DFT-r2SCAN predicts that an InAgS2(311) slab (space group Fd-3m, #227) (remark: perhaps lowered by a distortion) has a surface energy of 0.43 J/m^2.
r²SCAN+U+rVV10 predicts that SnCoNiO5 (space group P-1, #2) has a maximum local magnetic moment of 1.58 Bohr magnetons and a J_s of 0.15 T.
r²SCAN+rVV10 predicts that the (100) surface of Ga2TeSe2 (space group Cc) has a surface energy of 0.53 J/m^2.
DFT-r2SCAN gives Ca2Ga(CN2)2N (space group Pm) a magnetization M of 0.00 μB per atom.
diffusion Monte Carlo on cohesion (with LDA's fixed nodes) predicts that Bi3O2SeSCl (space group I4mm, #107) has a DMC cohesive energy of 3.34 eV/atom.
DFT-r2SCAN predicts that NiCoFe2 (space group P4/mmm, #123) has an average volume per atom of 11.4 Å3/atom.
r²SCAN+U predicts that Cu2Y2O5 (space group Pnma, #62) has a shear modulus μ of 53 GPa and an elastic modulus (E) of 137 GPa.
r²SCAN+U+rVV10 gives Mn7OF12 (space group P-4, #81) a maximum local magnetic moment of 4.08 Bohr magnetons and a J_s of 0.00 T.